First-principles data

We ran HSE on Rb4Pt3S5 (P63/mcm) and found that its calculated least direct gap is 2.61 eV. When MgMn(CN2)2 (R-3m, #166) is calculated with HSE, the calculated least direct gap is 4.07 eV. We ran HSE on Ba2PbTiO6 (Fm-3m, #225) and found that its calculated least direct gap is 3.00 eV. We ran HSE on Y2GeI2 (R-3m, #166) and found that its calculated least direct gap is 1.04 eV. When Na2HgSnS4 (I-4, #82) is calculated with HSE, the calculated least direct gap is 2.59 eV. We ran HSE on CuAlGe2P4 (I-4) and found that its calculated least direct gap is 1.67 eV. When NaPrGeTeS2 (P3m1, #156) is calculated with HSE (remark: 4f levels left out), the calculated least direct gap is 2.35 eV and the calculated band gap with spin-orbit coupling is 1.58 eV. We ran HSE on Al3Ge2As3 (R3m) and found that its calculated least direct gap is 1.50 eV.